HSE06 hybrid DFT run on SiO₂/4H-SiC (polar faces), C atom (bonded to 2 H at 1.08 to 1.10 Å and 2 Si at 1.95 to 1.98 Å; bonded to the added H; 0.7 Å into the amorphous SiO2 from the interface at the Si face (0001) of 4H-SiC) at interstitial H (charge +1; 1.1 Å into the amorphous SiO2 from the interface at the Si face (0001) of 4H-SiC) in a stack (remark: one small model of the interface) finished: ground-state intrinsic atomic orbital (IAO) charge on the carbon atom = -0.80 e